Computed values

1. Hf(NEtMe)4 adsorbed on bare TiN(100), non-dissociative adsorption, θ = 0.56 nm⁻²: rev-vdW-DF2 (remark: the same calculation in r2SCAN+rVV10 missed its lab check) adsorption energy (negative if bound) -2.28 eV
2. a free-standing (100) film of 6 cation layers cut from polar orthorhombic (Pca21) Hf0.5Zr0.5O2, polar axis c, Hf and Zr in alternate planes, bare: LDA on r²SCAN+rVV10 geometries (remark: not checked against measurements) surface energy per unit area (mean of both faces) 1.8 J m⁻², relative energy ΔE referenced to monoclinic P21/c bulk 526.6 meV per cation, E(parent bulk) − E(monoclinic P21/c bulk) 43.3 meV per cation, vacuum level step across the film (positive-polarization side minus negative-polarization side) -0.18 eV
3. a-SiO2 (4.1 OH/nm²), reaction O-H* + Hf(MeCp)2Me2 → O-Hf(MeCp)Me2* + MeCpH (Hf(MeCp)2Me2 = dimethylbis(methylcyclopentadienyl)hafnium), 1.45 nm² of surface per supercell: r²SCAN+rVV10 (remark: this method missed its lab check on barriers; one patch of a glass that a learned potential made; the saddle may be that of another motion; the slab has a lower form) barrier height measured from the adsorbed state 1.23 eV, TS energy relative to separated reactants 0.18 eV
4. Si, Zn_Si-Ge_Si complex, charge 0, spin 1, about Cs symmetry, nucleus: Si with 4 Si at 2.36 to 2.37 Å, 6.68 Å from the atom with the most spin, mean of 2 alike: DFT-HSE06 (remark: the ground state is unsure; the isotropic part lacks core polarization) Fermi-contact hyperfine coupling a for silicon-29 -5.64 MHz, anisotropic ²⁹Si hyperfine constant b (A∥ = a + 2b) -2.36 MHz
5. gas-phase dissociation Si(iPr)F3⁻ → SiF3⁻ + iPr: ωB97M-V//ωB97X-D3(BJ) (remark: not checked against measurements; the ion is at best metastable; a dipole-bound anion wouldn't show in this basis) dissociation energy at 0 K 0.64 eV
6. amorphous InGaZnO4, O atom (bonded to 2 In and 2 Zn; 3.53 Å from the defect) at interstitial H (charge +1; as a hydroxyl; nearest metals In at 2.6 Å, Ga at 2.7 Å, Zn at 2.7 Å, Zn at 2.8 Å and Ga at 3.0 Å): DFT-r2SCAN (remark: not checked against measurements; a learned potential made the glass; without the cell's charged background, about 0.2 eV higher per unit of positive charge; with the core hole its sign may differ) initial-state oxygen 1s core-electron binding energy minus its mean value in the film without defects 0.20 eV, initial-state contribution to the O 1s binding energy shift, referenced to the same atom with no defect present 0.12 eV
7. wurtzite AlN [P63mc], Pd on Al's site, neutral, 3 unpaired electrons, 1e20 defects/cm³: r²SCAN + T-matrix and Boltzmann transport (remark: this method missed its lab check; leaves out scattering by the defect's spin or reorientation) avg. phonon-defect scattering rate (ΔM only, f = 2 THz) 1.3 ns⁻¹, avg. phonon-defect scattering rate (ΔM only, f = 3 THz) 11 ns⁻¹, avg. phonon-defect scattering rate (ΔM only, f = 4 THz) 83 ns⁻¹, avg. phonon-defect scattering rate (ΔM only, f = 6 THz) 170 ns⁻¹, avg. phonon-defect scattering rate (ΔM only, f = 8 THz) 59 ns⁻¹, avg. phonon-defect scattering rate (ΔM only, f = 12 THz) 67 ns⁻¹
8. cubic O3Y2, interstitial Cl (Cl_i) diffusion, path: the lowest for long-range travel, charge -1: DFT-PBEsol (remark: not checked against measurements) activation barrier for hopping 1.88 eV
9. Mn at the Rh(111)/TiN(111) coincidence interface with Ti-terminated TiN, one solute per 1.00 nm² of interface, lattice-matched at 16:13 surface cells with a 13.9° twist, mismatch strain of -0.4% and -0.4% taken up by TiN: DFT-PBEsol (remark: not checked against measurements; an idealized interface, with no sites tried inside the TiN) E_seg at the most favorable segregation site, relative to a substitutional site in bulk Rh (negative if bound) 0.04 eV
10. amorphous Si4O5N2, reaction Si-N + NH3 → Si-NH2 + H-N of one molecule with one Si-N bond, at one 1.81 Å bond picked for a low transition state, with the attacked Si bonded to 2 O and 2 N, and the leaving N to 3 Si at angles of 86° and 150° to the bond: PBE0-D3(BJ) on r²SCAN+rVV10 geometries (remark: a learned potential made the glass) calculated Γ-point band gap of the cell before the molecule is introduced 6.73 eV, calculated cell bandgap at the Γ point with the molecule adjacent, prior to reaction 6.41 eV, calculated Eg(Γ) at the transition state 5.93 eV, calculated cell bandgap at the Γ point after the reaction 6.51 eV
11. gas-phase dissociative ionization e⁻ + Ga(MeCp)Me → Ga(MeCp)⁺ + CH3 + 2 e⁻: B2GP-PLYP-D3(BJ)//ωB97X-D3(BJ) (remark: not checked against measurements) minimum energy thermochemically required for the reaction at 0 K 8.12 eV
12. c-BP, Y_B defect, neutral, Y relaxed off-center: DFT-PBEsol (remark: from a small supercell, whose images affect the defect strongly) yttrium–phosphorus separation (3 closest P atoms neighbouring Y or its initial position) 2.42 Å, spring constant for stretching between yttrium and each of the 3 closest phosphorus atoms adjacent to it or to its initial position 14.4 eV/Å², yttrium–boron separation (3 closest B atoms neighbouring Y or its initial position) 2.60 Å, spring constant for stretching between yttrium and each of the 3 closest boron atoms adjacent to it or to its initial position 3.2 eV/Å², Y–P distance (4th nearest P among the neighbors of Y and of its original site) 2.77 Å, longitudinal spring constant between yttrium and its 4th nearest phosphorus atom among the neighbors of its relaxed and initial positions 5.2 eV/Å²
13. interstitial hydrogen in amorphous Ga2O3, sample #8 (180 atoms), Fermi level at the CBM, relative to ½H2: HSE06 (relaxed in HSE06) (remark: a learned potential made the glass; not checked against measurements; includes a lasting rearrangement of the glass) formation energy of a hydroxyl with two nearby trapped electrons at the most stable site in charge state -1 0.31 eV
14. Mg_Ga–Hf_Ga complex at a (10-10)-oriented 180° domain wall in wurtzite-phase GaN, zigzag inversion domain boundary (IDB*), charge state q = 0, defect at fractional coordinates (0.333, 0.667, 0) and (-0.333, 0.333, -0.5) of the non-polar parent cell, one defect per 99 Å² of wall, planar wall motion: LDA on r²SCAN+rVV10 geometries (remark: not checked against measurements) highest overall energy barrier for domain-wall motion past the defect in the easier direction 3.562 eV, overall energy barrier for the domain wall to pass the defect, harder direction 3.600 eV, DW migration barrier, defect-free, same wall area 3.459 eV
15. gaseous ZrCl(OMe), name: chloro(methoxo)zirconium: B2GP-PLYP-D3(BJ)//ωB97X-D3(BJ) (remark: not checked against measurements; a ground state's spin is unsure) IP_ad 6.41 eV, vertical electron affinity 0.86 eV, adiabatic electron affinity (EA_a) 1.05 eV
16. the Σ7 (21-30)[0001] symmetric tilt grain boundary in hcp Ru: r²SCAN + Landauer transport (remark: this method missed its lab check) area-normalized resistance 0.577 fΩ m², R̄ 45.8 %, Landauer conductance per unit cross-sectional area 0.7939 ×10¹⁵ S/m²